First-principles data

compound	symmetry	functional	remark	result
Mg2SbBr	R3m	LDA	doubtful	elastic constant C44 8.96 GPa; Poisson's ratio (Hill average) 0.378
tetragonal HfVO₄	No. 115	SCAN	-	net moment 0.17 μB/atom
NbTaC2	P4/mmm	MACE-MPA-0 (machine-learned potential)	-	shear modulus (Hill average) 199.2 GPa; Young's modulus (Hill average) 504.9 GPa; elastic constant C11 617.5 GPa; elastic constant C12 288.1 GPa; elastic constant C13 185.2 GPa; elastic constant C33 707.5 GPa
orthorhombic Hf₂VTiO₈	No. 21	PBEsol	-	energy of formation -3.08 eV/atom